{"compound": "Zr2TiHfN4", "space_group": "Pmm2, no. 25", "system": "(2+2) SL", "method": "DFT-PBEsol", "mean atomic volume [Å³/atom]": 11.1}
{"compound": "HfSnGeSiO8", "space_group": "I-4", "system": "1 + 1 superlattice", "method": "DFT-PBEsol", "mean atomic volume [Å³/atom]": 10.0}
{"compound": "PtSe2", "system": "sheet, two layers, parallel, Se over Se", "method": "HSE06@PBE", "E_vac − E_CBM [eV]": 4.32}
{"compound": "Hg2CdZnS4", "space_group": "P3m1, no. 156", "system": "(1+1) SL", "method": "GLLB-SC", "CBM effective mass [m0]": 0.11}